Simulation summary

We ran r2SCAN-D4//ωB97X-D3(BJ) on Br⁺ fragment ion production via e⁻ + SiFBrI → SiFI + Br⁺ + 2e⁻ in the gas phase (remark: not checked against measurements) and found that its thermochemical threshold Eth(0 K) is 14.29 eV. We ran r2SCAN-D4//ωB97X-D3(BJ) on the gas-phase dissociative electron attachment e⁻ + Ir(acac)(C4H6) → Ir(acac)⁻ + 1,3-C4H6 (acac: acetylacetonato, ligand: butadiene) (remark: not checked against measurements; a ground state's spin is unsure) and found that its thermochemical threshold Eth(0 K) is 3.51 eV. When the gas-phase ion-pair formation e⁻ + PtMe3(OH) → PtMe2(OH)⁻ + CH3⁺ + e⁻ is calculated with CCSD(T)//ωB97X-D3(BJ) (remark: not checked against measurements), the thermochemical threshold Eth(0 K) is 9.60 eV. We ran ωB97M-V//ωB97X-D3(BJ) on the gas-phase dissociative ionization e⁻ + Ru(allyl)(CO) → Ru(allyl)⁺ + CO + 2 e⁻ (remark: not checked against measurements) and found that its thermochemical threshold Eth(0 K) is 8.47 eV.